Computed values

compound; symmetry; case; method; N(E) within ~0.2 eV of E_F [states/eV per atom]
intermetallic AgCu4; P4/nmm, #129; (110) surface plane, 7.6 Å thick layer; PBEsol; 0.298
Cu2GeTe3; Imm2, #44; (010) surface plane, 6.3 Å thick layer; r²SCAN; 0.299